Computed values

| compound | space group | system | functional | remark | result |
|---|---|---|---|---|---|
| gaseous As(NEtMe)2(OH)⁺ | - | doublet, cation of: bis(ethylmethylamino)(hydroxy)arsine | ωB97X-D3(BJ) | - | Hirshfeld charge on the As atom 0.48 e; least positive Hirshfeld charge on one ethylmethylamido ligand 0.10 e; most positive Hirshfeld charge on one ethylmethylamido ligand 0.48 e; Hirshfeld charge on the hydroxo ligand -0.06 e; Hirshfeld spin population on the As atom 0.02; lowest Hirshfeld spin population on one ethylmethylamido ligand 0.05 |
| monoclinic HfO2 | P21/c | S on O's site next to a vacancy of O, on the O site with 3 Hf neighbours at a mean 2.08 Å and the O site with 3 Hf neighbours at a mean 2.08 Å, net spin 1 μB at charge -1 and 0 μB at charge -2 | DD-r2SCAN | it has rearranged away from the named sites; one charge is never the lowest (negative U); such values missed their lab check | relaxation energy (charge -1, from the geometry of charge -2) 0.79 eV; Huang Rhys factor (charge -1, from the geometry of charge -2) 29; effective phonon energy (charge -1, along the -1/-2 configuration coordinate) 20 meV; relaxation energy (charge -2, from the geometry of charge -1) 0.69 eV; Huang Rhys factor (charge -2, from the geometry of charge -1) 24; effective phonon energy (charge -2, along the -1/-2 configuration coordinate) 20 meV |
| the aqueous cleavage of the Si-O bond of Si(OH)3-OAs(OH)2 (a cluster model of arsenic-doped oxide) by OH⁻ with N(CH3)4⁺ | - | 3 further explicit waters, etchant at 1 mol/L, its parts already together, an alternative to the lowest path found, associative path | ωB97M-V/SMD//B3LYP-D4 | this method missed its lab check | Gibbs energy barrier at 25 °C (largest rise from the reactants or any minimum reached first) 53.5 kJ/mol |
| SrO-terminated SrVO3(001) top electrode / P4mm BaTiO3(001) / SrO-terminated SrRuO3(001) bottom electrode stack in short circuit | - | 17 cation planes thick, ending in TiO2, cubic perovskite SrRuO3 and cubic perovskite SrVO3 strained to fit the film, abrupt single-domain model, polarized away from the top interface | PBEsol with a finer k-mesh on r2SCAN+rVV10 geometries | the same calculation in HSE06 missed its lab check; sensitive to spin; a band edge is near the Fermi level in r2SCAN+rVV10, so carriers may spill into the film | electron barrier (interface that the polarization points away from) 0.44 eV; electron barrier (interface that the polarization points toward) 0.05 eV; hole barrier (interface that the polarization points away from) 1.38 eV; hole barrier (interface that the polarization points toward) 1.77 eV |
| bare (111)-oriented silver surface | - | ordered monolayer of the amine C8H19N (R-NH2 → RNH2*, R = octyl), packing density 3.97 molecules/nm², 2 per supercell | rev-vdW-DF2 | this kind of calculation missed its lab check; not every molecule is bonded to the surface | monolayer thickness (from the uncoated surface's top atom to the molecules', not counting H) 10.0 Å |
| single Cl adatom on monolayer WS2 | - | - | transition-state theory on r2SCAN+rVV10 | this method missed its lab check on barriers; the prefactor is assumed, and may be tenfold off | rate per path of hopping in the easiest direction (25 °C) 9.4e+08 s⁻¹; rate per path of hopping in the easiest direction (100 °C) 6.9e+09 s⁻¹; rate per path of hopping in the easiest direction (250 °C) 7.2e+10 s⁻¹; rate per path of hopping in the easiest direction (400 °C) 2.9e+11 s⁻¹ |
| reaction Ir(hfac)(CO)2(g) + 3/4 AlH3(N(CH3)3)(g) → Ir(s) + 3/4 AlH2(hfac)(g) + 1/2 CF3CHO(g) + 3/4 N(CH3)3(g) + 1/8 C2H4(g) + 2 CO(g) | - | hfac: hexafluoroacetylacetonate | CCSD(T) with measured sublimation enthalpies | - | reaction enthalpy at 298 K 0.23 eV |
| tetragonal Ti2CN | I41/amd, no. 141 | Cl_i, energetically most favorable site, Cl supplied by HCl precursor, H2 given off | r2SCAN+rVV10 on rescaled r2SCAN geometries | not checked against measurements; the lowest interstitial has a host atom off its site, which may take a high barrier to reach; in the undisturbed crystal it would dissolve less, bind to vacancies much more strongly and perhaps move faster; the small cell strains the interstitial, raising its energy | solution energy (without zero-point energy) 7.50 eV; solution energy (with zero-point energy from r2SCAN) 7.52 eV |
| diamond cubic Si | - | (Al_Si + Te_Si) complex, charge 0, spin 1/2, about C3v symmetry, nucleus: Si with 4 Si at 2.35 to 2.36 Å, 5.76 Å from the atom with the most spin, mean of 6 alike | r2SCAN on HSE06 geometries | the cell is far too small for this state; the isotropic part lacks core polarization | isotropic ²⁹Si hyperfine coupling a -20.8 MHz; axial ²⁹Si hyperfine coupling b (A∥ = a + 2b) -0.39 MHz |
| Ru(CH3CH(CH2)CH3)F4* → RuF4* + CH3CH(CH2)CH3* on the Al/Ru-terminated RuAl(110) surface | - | - | RPBE//rev-vdW-DF2 | this method puts whole depositions too far uphill | reaction energy (each species adsorbed separately) -0.13 eV |
| zincblende InP | F-43m, no. 216 | Re_In, net spin moment: 2 μB for charge +2, 1 μB for charge +1 | DD-r2SCAN | from an extrapolated curve; such barriers missed their lab check, and real ones can be far lower | classical capture barrier from the configuration-coordinate curves (electron capture at charge +2) 2.35 eV |
| a-In-Zn-O (cation ratio In:Zn = 2:1) | - | O atom (bonded to 2 In and 1 Zn; 3.32 Å from the defect) at interstitial H (charge +1; as a hydroxyl; nearest metals In at 2.6 Å, In at 2.6 Å, In at 2.9 Å, In at 3.4 Å and In at 3.5 Å) | LAK on r2SCAN geometries | such values missed their lab check; a learned potential made the glass | quadrupole coupling C_Q of ¹⁷O 3.57 MHz |
| SiH4* → SiH3* + H* on Co/Si-terminated CoSi2(110) | - | - | r2SCAN+rVV10//rev-vdW-DF2 | the same calculation in rev-vdW-DF2 missed its lab check; it probably has a faster way to split; no saddle, as the path falls straight to the products; a reactant or product has no intact minimum | energy of the proposed path's top relative to the gas-phase reactant -0.19 eV |
| HfZrO4 | Pc | Al on Zr's site next to N on O's site, polar orthorhombic phase, Hf and Zr in alternate (001) planes, charge +1, at a 3-fold site of O, C1 symmetry, local vibrational mode: the only one, mainly a stretch of O-N | r2SCAN meta-GGA | its lab check passed, but had no case like this | harmonic wavenumber 919 cm-1; harmonic wavenumber (¹⁵N in place of ¹⁴N at the defect's N) 904 cm-1; harmonic wavenumber (¹⁸O in place of ¹⁶O at an O 1.43 Å from the defect's N) 894 cm-1 |
| short-circuited Zr(0001)/ZrO2(001)/Zr(0001) capacitor with a polar Pca2_1 film | - | thickness 8 cation layers, hcp-Zr strained to the film's in-plane lattice, single domain, abrupt interfaces, cubic fluorite as the polarization reference | LDA on r2SCAN+rVV10 geometries | the same calculation in r2SCAN+rVV10 missed its lab check; the electrode is strained by up to 6.2%; an electrode reconstructed; includes any change in the interface's bonding | change in the electron barrier on polarization switching (pointing away from the electrode minus toward it) 0.13 eV |
| hydroxylated anatase TiO2(001) slab with 4.7 terminally bound OH per nm² of surface | - | N atom (bonded to 2 C and Hf; one of 2 alike) of intact adsorbed Hf(NMe2)4, coverage 0.78 × 10¹⁴ cm⁻² | HSE06 ΔSCF on r2SCAN+rVV10 geometries | its lab check passed, but had no case like this; the real surface's full reconstruction is left out; at best metastable, as a reacted form is lower | core-level N 1s binding energy (from the vacuum level of the adsorbate-free surface, calibrated to one measured line) 402.95 eV |
| amorphous indium gallium zinc oxide with an atomic ratio of In:Ga:Zn = 5:1:6 | - | O atom (of a hydroxyl; neighbours Zn at 2.01 Å (which has 4 O), Zn at 2.08 Å (4 O), Zn at 2.14 Å (5 O); H at 0.974 Å; 0.97 Å from the defect) at interstitial H (charge +1; as a hydroxyl; nearest metals Zn at 2.5 Å, Zn at 2.5 Å, Zn at 2.5 Å, Zn at 2.6 Å and Zn at 2.8 Å), convolved with a 1 eV broadening function, energies calibrated on the observed peak of ZnO | r2SCAN with a full core hole | not checked against measurements; a learned potential made the glass; includes a lasting rearrangement of the glass | peak cross-section of the O K-edge absorption (the only peak) 1.71 Mb |
| CuAu-I ordered In0.5Ga0.5As | - | (Be_Ga + V_As) complex, In and Ga in alternate (001) planes (the real alloy is mostly random), charge +2, Cs symmetry, local vibrational mode: the 2nd highest of 3 | HSE06 at r2SCAN's lattice | - | harmonic wavenumber (64-site cell, one k-point) 534 cm-1 |
| α-quartz SiO2 | P3221 | As on Si's site next to Zr on Si's site, net spin 1 μB at charge 0 and 0 μB at charge -1 | r2SCAN + one-dimensional multiphonon theory with HSE06 coupling | one charge is never the lowest (negative U); such values missed their lab check badly, and real capture can be far faster | direct multiphonon capture cross-section at 300 K (electron capture at charge 0) 6.7e-19 cm² |
| a-In2O3 | - | O atom (bonded to 4 In; 2.53 Å from the defect) at an O vacancy with one H 3.3 Å away (charge -1; as H on metal; the missing O was bonded to 3 In; the metals nearest to the vacant site are In at 1.4 Å, In at 1.9 Å, In at 2.3 Å, In at 3.1 Å and In at 3.8 Å) | HSE06 on r2SCAN geometries | such values missed their lab check; a learned potential made the glass; metals trap two of the electrons, and in HSE06 such forms are almost never as stable as charge +1 | quadrupole coupling C_Q of ¹⁷O 0.74 MHz |
| β-Ga2O3 (space group C2/m) doped with 1.6×10²¹ cm⁻³ Lu (4.17% substitution on the Ga sublattice) | - | charge-neutral periodic doping, site bonded to 6 oxygen atoms, cell fixed to the undoped r2SCAN lattice, dopant site symmetry m, no spin-orbit interaction | HSE06 on r2SCAN geometries | not checked against measurements | dopant scattering potential for electrons (rms matrix element times cell volume, between states 0.67 Å⁻¹ apart and 1.21 eV from the band edge) 41 eV Å³ |
| alpha-Al2O3 | R-3c, no. 167 | (C_O + Zn_Al) complex, charge -1, spin 1, about C1 symmetry, nucleus: O with 3 Al at 1.81 to 1.97 Å and 1 Zn at 2.16 Å, 2.64 Å from the atom with the most spin | PBEsol on HSE06 geometries | - | isotropic ¹⁷O hyperfine coupling a -19.0 MHz; axial ¹⁷O hyperfine coupling b (A∥ = a + 2b) -6.54 MHz; quadrupole coupling eQVzz/h of ¹⁷O 1.95 MHz; net spin on the atom (in its Voronoi cell) 0.086 electrons |
| isolated slab with 6 metal-atom layers built from bulk ferroelectric Pca21 Hf0.5Zr0.5O2 in the (001) orientation | - | polar axis c, Hf and Zr in alternating planes, 1×2 cell, with 2 OH⁻ on the positive face and 2 H⁺ on the negative face, doped with 1 Be for Hf and 1 O vacancy per 53 Å² cell, dopants in the outermost cation layer at the positive face | r2SCAN+rVV10 | not checked against measurements; includes a lasting rearrangement of the host | mean effective coordination number of Be 3.0; mean bond length of Be 1.576 Å; mean Bader charge of Be 1.73 e; shortest distance from Be to O vacancy 2.51 Å; mean change in the bond vectors far from the dopants 0.01 Å |
| clean ZrN(100) | - | ordered monolayer of the phosphonic acid C18H39O3P (R-PO(OH)2 → RPO3H* + ½ H2, R = octadecyl), packing density 3.18 molecules/nm², 1 per supercell | rev-vdW-DF2 | this kind of calculation missed its lab check; such tilts were far too large | tilt of the tails from the surface normal 54 degrees |
| rutile GeO2 | - | Sc_Ge, charge 0, spin 1/2, about Cs symmetry, nucleus: O with 2 Ge at 1.95 to 1.97 Å and 1 Sc at 2.16 Å, with the most spin | r2SCAN on HSE06 geometries | in a test radical the isotropic part was over 25% off the all-electron value | isotropic ¹⁷O hyperfine coupling a -53.1 MHz; axial ¹⁷O hyperfine coupling b (A∥ = a + 2b) -69.5 MHz |
| In-site Cu with added H close to the a-HfO2/a-In2O3 interface | - | 3.2 Å from interface 1 on the amorphous In2O3 side | HSE06 hybrid DFT | one site in one model; its depth differs with its charge | net spin moment (charge state +3) 0.00 μB |
| surface reaction CH3CH2CH2* → CH3CHCH2* + H* over θ-CuAl2(101) (Al/Cu termination) | - | - | RPBE//rev-vdW-DF2 | not checked against measurements | reaction energy (each species adsorbed separately) 0.89 eV |
| Al(CH3)3(ads) → Al(CH3)2(ads) + CH3(ads) on O-covered Mo(110), initial O coverage 6.2 atoms nm⁻² | - | surface cell area 1.12 nm² | RPBE//rev-vdW-DF2 | an adsorbed state may be short-lived | activation barrier from the adsorbed reactant 0.05 eV |
| Si dangling bond with two Si and one O back bonds near the Si(001)/Al2O3 interface | - | 0.6 Å into the Si from interface 1, the upper (001) face of Si against Al2O3, total charge 0, reaction: Si-H + NH3 → Si-NH2 + H2 | HISS | one path at one site in one model; the bonds that change differ from those named; not checked against measurements | forward barrier 1.18 eV |
| PH3/SrO-terminated tetragonal SrTiO3(001) (clean) | - | undissociated, 0.83 molecules/nm² | RPBE-D3//r2SCAN+rVV10 | not checked against measurements; the real surface's reconstruction is left out | adsorption energy (negative if bound) -0.42 eV |
| transition state in the aqueous cleavage of the Si-N bond of Si(CH3)3-NHSiH3 (a cluster model of SiCN) by H3PO4 with H3O⁺ | - | 3 further explicit waters, etchant at 1 mol/L, its parts already together, direct path with no adduct; at this point: Si-O forms, Si-N breaks and H transfer | B3LYP-D4/C-PCM | - | Si-N distance (bond to the leaving group) 2.528 Å; magnitude of the imaginary frequency 64 cm-1; Si-O distance (forming bond) 1.844 Å; angle between the forming bond and the bond to the leaving group 178 degrees |
| Ru2Al3 | I4/mmm | Cr migration by the vacancy mechanism, on Ru's site, paired with a vacancy of Ru | r2SCAN meta-GGA | not checked against measurements | solute-vacancy binding energy (positive if they attract) 0.03 eV |